Simulation summary

Formula	Theory	Remark	Result
copper atom replacing molybdenum in a free-standing 2H-MoSe2 monolayer	r²SCAN+rVV10	such values missed their lab check	(0/+) CTL above the VBM 0.04 eV; (0/+) CTL below the CBM 1.53 eV; (+1/0) charge transition level relative to the vacuum level -5.54 eV; (-/0) CTL above the VBM 1.03 eV; (-/0) CTL below the CBM 0.54 eV; (0/-1) charge transition level relative to the vacuum level -4.55 eV
elementary step CHOH* → COH* + H* at the Ni/Si-terminated (111) surface of NiSi	rev-vdW-DF2	this method missed its lab check	activation energy from the adsorbed reactant 0.99 eV